First-principles data

Formula	Symmetry	Functional	Mean atomic volume [Å^3/atom]
Cl4Na2Yb	I4/mmm	r²SCAN	29.3